Relaxed structures from a DFT study of interstitial Ni in Zn4SeS3 (P-43m)

They can include metastable forms and reference structures, such as a clean host or a free molecule. Learned potentials proposed many of the starting structures, and made any amorphous part.

A periodic cell (NiS18Se6Zn24, charge -1, net moment 1 μB), relaxed in HSE06:
49
Lattice="-5.4591 -5.4591 5.4591 -5.4591 5.4591 5.4591 -5.4591 0 -10.9182" pbc="T T T"
Zn -6.934 1.337 -6.917
S -8.217 -2.762 -5.636
Se -5.458 -0.006 -5.518
S -8.244 2.672 -5.533
Se -10.804 -5.359 -5.357
Zn -6.893 -1.45 -4.246
Zn -4.064 1.345 -4.063
Zn -9.555 1.382 -4.102
Zn -8.855 -3.416 -3.409
S -11.09 -2.762 -2.783
S -10.976 2.67 -2.778
S -5.452 2.699 -2.77
S -2.708 -0.01 -2.736
S -8.186 0.064 -2.731
Ni -7.44 -2.005 -1.988
Zn -9.706 -1.451 -1.452
Zn -12.375 1.327 -1.491
Zn -4.015 -1.404 -1.4
Zn -6.87 1.433 -1.413
Zn -9.578 3.947 -1.424
Se -10.977 -0.01 -0.01
Se -5.483 -0.02 -0.023
S -8.213 2.702 0.016
S -8.209 -2.713 0.07
Zn -12.353 -1.51 1.328
Zn -6.875 -1.406 1.423
Zn -9.537 1.355 1.384
Zn -4.083 1.389 1.37
Zn -6.874 4.039 1.391
S -5.497 -2.769 2.703
S -13.703 -0.222 2.675
S -8.205 -0.005 2.737
S -2.771 -0.047 2.657
S -10.837 2.748 2.729
S -5.479 2.709 2.712
Zn -9.543 -1.424 4.025
Zn -4.104 -1.423 3.983
Zn -12.409 1.202 3.973
Zn -6.796 -4.154 4.108
Zn -6.871 1.395 4.053
Zn -4.167 4.098 4.094
S -8.23 -2.776 5.39
Se -10.939 -0.026 5.432
Se -5.487 -0.044 5.426
S -8.178 2.717 5.462
Zn -6.946 -1.431 6.789
Zn -9.546 1.402 6.826
Zn -6.797 4.106 6.767
S -8.265 -0.053 8.127

A periodic cell (NiS18Se6Zn24, charge +1, net moment 1 μB), relaxed in HSE06:
49
Lattice="-5.4591 -5.4591 5.4591 -5.4591 5.4591 5.4591 -5.4591 0 -10.9182" pbc="T T T"
Zn -6.851 -1.393 -9.516
S -8.184 -0.007 -8.186
Zn -6.874 1.399 -6.865
S -8.204 -2.743 -5.478
Se -10.914 -0.014 -5.454
Se -5.451 0.014 -5.473
S -8.183 2.729 -5.46
Zn -6.867 -1.407 -4.164
Zn -9.529 -4.058 -4.068
Zn -9.572 1.453 -4.11
Zn -4.099 1.361 -4.004
S -10.942 -2.742 -2.747
S -8.192 -0.001 -2.725
S -2.706 0.01 -2.731
S -10.919 2.729 -2.719
Zn -14.975 -1.389 -1.398
Zn -9.629 -1.406 -1.407
Ni -6.851 -1.445 -1.433
Zn -3.977 -1.391 -1.393
Zn -12.329 1.396 -1.416
Zn -6.85 1.462 -1.394
Zn -9.525 4.056 -1.403
S -8.202 -2.728 0.014
Se -10.936 0.013 0.01
Se -5.431 0.025 0.03
S -8.181 2.749 0.003
Zn -12.325 -1.405 1.396
Zn -9.454 1.355 1.351
Zn -6.837 4.066 1.405
Zn -6.854 -1.393 1.475
Zn -4.002 1.459 1.459
S -10.912 -2.712 2.73
S -5.45 -2.739 2.732
S -13.669 -0.016 2.711
S -10.891 2.718 2.717
S -5.462 2.736 2.741
S -8.188 0.01 2.751
Zn -4.064 -1.395 4.05
Zn -12.335 1.3 4.045
Zn -6.844 -4.055 4.075
Zn -9.515 -1.395 4.074
Zn -6.838 1.402 4.075
S -8.187 -2.726 5.454
Se -10.905 0.005 5.466
S -8.17 2.726 5.465
Se -5.46 5.45 5.458
Zn -6.875 -1.391 6.856
Zn -9.507 1.408 6.862
S -8.192 0 8.186

A periodic cell (NiS18Se6Zn24, charge +1, net moment 1 μB), relaxed in DD-RSH-CAM:
49
Lattice="-5.4591 -5.4591 5.4591 -5.4591 5.4591 5.4591 -5.4591 0 -10.9182" pbc="T T T"
Zn -6.86 1.297 -6.863
S -8.207 2.723 -5.461
S -8.195 -2.704 -5.449
Se -5.44 -0.008 -5.447
Zn -9.465 -4.097 -4.094
Zn -6.841 -1.398 -4.051
Zn -9.556 1.362 -4.004
S -10.897 -2.736 -2.74
S -5.464 -2.724 -2.716
S -8.167 0.007 -2.73
S -2.733 -0.007 -2.732
S -5.453 2.719 -2.728
S -10.917 2.751 -2.735
Zn -6.843 -4.063 -1.387
Ni -12.317 -1.382 -1.413
Zn -9.431 -1.399 -1.38
Zn -4.059 -1.392 -1.398
Zn -6.845 1.403 -1.384
Zn -12.321 1.482 -1.388
Zn -9.511 4.058 -1.389
S -8.17 -2.741 0.013
Se -10.885 0.036 0.03
Se -5.464 -0.008 -0.002
S -8.184 2.731 -0.004
Zn -9.508 -4.059 1.407
Zn -6.856 -1.391 1.404
Zn -1.41 -1.401 1.385
Zn -4.071 1.397 1.392
Zn -6.871 4.069 1.392
Zn -12.312 -1.398 1.467
Zn -9.461 1.464 1.463
S -5.467 -2.726 2.739
S -13.647 0.005 2.746
S -8.189 -0.004 2.731
S -2.743 -0.014 2.714
S -5.485 2.714 2.709
Zn -6.872 -4.063 4.04
Zn -9.525 -1.394 4.049
Zn -4.177 4.058 4.046
Zn -4.072 -1.398 4.053
Zn -6.873 1.396 4.054
S -8.211 -2.747 5.437
Se -5.475 -5.439 5.468
Se -10.914 -0.012 5.461
Se -5.45 0.016 5.451
S -8.182 2.729 5.451
Zn -6.876 -1.412 6.752
Zn -9.571 1.456 6.811
S -8.207 0.019 8.174
